Simulation summary

formula & space group & system & theory & remark & result \\
\hline
amorphous InGaZnO_x (In/Ga/Zn molar ratio 1/1/2) & - & In atom (bonded to 5 O at 2.06 to 2.27 Å), defect-free quenched configuration #2 & r2SCAN meta-GGA & such values missed their lab check, which had only other elements; a learned potential made the glass & quadrupole coupling constant C_Q of ¹¹⁵In -150 MHz; EFG asymmetry parameter η 0.12 \\
freestanding (011)-oriented HfO$_{2}$ thin film 8 cation layers thick, cut from the ferroelectric orthorhombic Pca2_1 phase & - & spontaneous polarization along c, positive termination gains 1 F⁻ and negative termination gains 1 H⁺, both per 37 Å² & r2SCAN+rVV10 & not checked against measurements & mean nearest-neighbor cation–anion distance in cation layer 1 from the polarization's positive face 2.066 Å; mean nearest-neighbor cation–anion distance in cation layer 2 from the polarization's positive face 2.126 Å; mean nearest-neighbor cation–anion distance in cation layer 3 from the polarization's positive face 2.133 Å; mean nearest-neighbor cation–anion distance in cation layer 4 from the polarization's positive face 2.131 Å; mean nearest-neighbor cation–anion distance in cation layer 5 from the polarization's positive face 2.130 Å; mean nearest-neighbor cation–anion distance in cation layer 6 from the polarization's positive face 2.129 Å \\
Si-terminated fluorite CoSi2(111) with 8.2 F atoms per nm², deposited at random and annealed & - & mean of 2 samples, cut with its top layer 0.77 Å above the next (Co) layer, 147 Å² surface cell & PBEsol + Boltzmann transport & the same calculation in r2SCAN missed its lab check on pure metals & complement of the specularity parameter, 1 - p (0 for specular scattering) 0.648; (ρ − ρ$_{bulk}$)·d per surface of a thick film 12.04 μΩ cm nm \\
underdense amorphous InGaZnO$_{4}$ of density 5.24 g/cm³ & - & Ga atom (bonded to 4 O; 3.10 Å from the defect) at interstitial H (charge -1; as a hydroxyl; nearest metals Ga at 2.4 Å, Zn at 2.5 Å, Ga at 3.1 Å, Ga at 3.6 Å and Zn at 3.6 Å) & LAK on r2SCAN geometries & such values missed their lab check; a learned potential made the glass; it may ionize in a larger cell; metals trap two of the electrons, and in HSE06 such forms are almost never as stable as charge +1; includes a lasting rearrangement of the glass & quadrupole interaction constant C_Q of the ⁷¹Ga nucleus -14.7 MHz \\
Zn_Si defect 0.4 Å beneath the Sc-terminated (010) surface of ScSi & - & axes c < a < b & r2SCAN+rVV10 on rescaled rev-vdW-DF2 geometries & the same calculation in rev-vdW-DF2 missed its lab check on pure metals & reaction energy ΔE for host + Zn(s) → Zn-substituted host + Si(s) 0.73 eV \\
Co monomer on Ni(111) & - & - & RPBE & the same calculation in r2SCAN+rVV10 missed its lab check on metal adatoms & E$_{ad}$, free-atom reference (negative for exothermic adsorption) -3.103 eV \\
3C-SiC & F-43m & Ni on Si's site, charge +2 & HSE06 (partly with r2SCAN force constants) + T-matrix & not checked against measurements; the defect's scattering is probably a little low; a weak resonance can come from the cell's size; from a small supercell, whose images affect the defect strongly & ν$_{res}$ for phonon scattering 6.1 THz \\
ZrO$_{2}$:Ti (Pca2₁, Ti on 6.25% of cation sites) & - & (001) film, -2% biaxial strain, Zr$_{30}$Ti$_{2}$O$_{64}$ SQS cell, single domain, axis 1 = long axis, axis 3 ∥ P (fluorite reference) & DFT-LDA & not checked against measurements & d$_{33}$,f along the film normal -2.89 pm/V \\
amorphous SiO2 on amorphous InGaZnO4 & - & Ga atom (bonded to 5 O at 1.83 to 2.17 Å; 6.5 Å into the amorphous InGaZnO4 from the interface) in a stack & HSE06 ΔSCF & atoms' shifts narrowly missed their lab check; one small model of the interface & Ga 2p XPS peak shift towards higher binding energy from the average position inside the amorphous InGaZnO$_{4}$ -0.22 eV \\
Y,Ge-codoped t-ZrO$_{2}$ (P42/nmc) with 6.25% Y and 3.12% Ge on the cation sublattice and 1.56% of O sites vacant for charge compensation & - & zero stress, one Zr$_{29}$Y$_{2}$GeO$_{63}$ special quasirandom structure (SQS) & DFT-LDA & the same calculation in r2SCAN+rVV10 missed its lab check & relative energy (polar Pca2_1 phase = 0) -44.2 meV per formula unit \\
hydroxylated monoclinic ZrO$_{2}$($\bar{1}$11) with 4.5 bridging OH nm⁻² & - & reaction Ru(tmm)(CO)3 → Ru(tmm)(CO)2* + CO (Ru(tmm)(CO)3 = tricarbonyl(trimethylenemethane)ruthenium) at a full inhibitor layer of butylphosphonic acid (bound by BuPO3H2 + OH* → PC4H10O3* + H2O; 4.5 per nm²), surface cell area 1.33 nm², p = 10 Pa & transition-state theory on optB88-vdW//r2SCAN+rVV10 & not checked against measurements; a surface atom is drawn up, over an unknown barrier; from a constrained structure, not a true saddle; the reference layer relaxed to a lower form; with estimated vibrations & log10[k(250 °C)/s⁻¹] for the adsorbed precursor state reacting -72.3 \\
germanium (100) surface (2×1) whose dimers each carry one hydrogen atom and one OH group, with all the groups on the same side of the row & - & Mo atom (in ClMoO2; bonded to 2 O and Cl, and to 2 O of the surface) of the adsorbed product of the step O-H* + MoO2Cl2 → O-MoO2Cl* + HCl, θ = 0.78 nm⁻² & HSE06 ΔSCF on r2SCAN+rVV10 geometries & its lab check passed, but had no case like this; its calibration, in a metal, may not carry over; the product may have lower forms; less sure, as electrons probably drifted into a level that the hole pulls down; functionals disagree widely; less sure for a transition metal in a compound & Mo 3d5/2 XPS binding energy referred to the vacuum level of the surface before adsorption and calibrated to a single measured peak 237.27 eV \\